First-principles data

Task: estimate the PBEsol result for Ge2Ga2Te5 [P-3m1] (+3% biaxial strain in the (0001) plane, other dimensions held) (remark: doubtful).
Answer: near-Fermi-level density of states (DOS, window half-width ≈ 0.2 eV) 0.379 states/eV per atom

Q: What does LDA give for the Pt-Cu-Sn compound PtCuSn2 [Pnnm] ((001) biaxial strain, ε = -3%)?
A: The theoretical energy gap is 0.00 eV.

Task: estimate the PBEsol result for CdZn2SSe2 [P3m1].
Answer: softest optical mode frequency at q = 0 (negative if unstable) 41.36 cm⁻¹

Task: estimate the GW (G₀W₀@PBE) result for AlN [F-43m] (-1% biaxial strain in the (111) plane).
Answer: theoretical energy gap 4.72 eV
Experimentally, unstrained AlN (zincblende, F-43m) has a band gap of 5.4 eV (indirect).

Q: What does PBE+D3 give for a 2D sheet of BiTeCl (uniaxial strain ε_xx = -0.8%, x ∥ shortest lattice vector)?
A: The softest optical mode frequency at q = 0 (negative if unstable) is 96.88 cm⁻¹.

Q: What does HSEsol give for a sheet of TiPt2Se3S3 (on the lattice of SnPt2Se3S3)?
A: The theoretical energy gap is 0.37 eV.

Task: estimate the PET-OMat-S (machine-learned potential) result for the Re-Cu-Pt-Ga compound ReCuPt4Ga2 [R-3m] (remark: without LO-TO splitting).
Answer: highest phonon wavenumber at q = 0 (without LO–TO splitting) 228 cm⁻¹

Task: estimate the PBEsol result for orthorhombic LaScO3 ([001] axis strained uniaxially by -1.5%).
Answer: longest La–neighbour distance in the first coordination sphere 2.865 Å and ⟨ε_⊥⟩ 0.506 %

Task: estimate the LDA result for the zinc lead oxide ZnPb3O4 [P4mm].
Answer: cell volume per atom 17.3 Å^3/atom

Q: What does PBE give for NbZrTi2O8 [I-4m2]?
A: The calculated density is 4.620 g/cm³, the ⟨d_NN⟩ is 1.863 Å, the a-axis lattice constant is 6.764 Å, the c lattice constant is 6.409 Å and the mean Nb-site bond distance (CN = 8) is 2.191 Å.

Q: What does PBE+D3(BJ) give for the lead tin oxide PbSnO3 [Cmcm]?
A: The softest optical mode frequency at q = 0 (negative if unstable) is 46.95 cm⁻¹.

Task: estimate the PBEsol result for the strontium cobalt arsenide SrCo2As2 [I4/mmm].
Answer: magnetic moment 0.18 Bohr magnetons per atom

Task: estimate the MACE-MPA-0 (machine-learned potential) result for the strontium calcium titanium oxide Sr2CaTi3O9 [Cmmm].
Answer: ΔH_f -3.27 eV per atom

Task: estimate the PBE result for the cesium potassium indium iodide Cs2KInI6 [Fm-3m] ((001) biaxial strain, ε = +1.2%).
Answer: cell volume per atom 49.1 Å^3/atom

Q: What does PBE give for Cs2PbGeBr6 [P4/mmm]?
A: The cell volume per atom is 39.8 Å^3/atom.

Task: estimate the GFN1-xTB (tight binding) result for GeSi2N4 [Cc] ([010] axis strained uniaxially by -0.8%).
Answer: cell volume per atom 10.8 Å^3/atom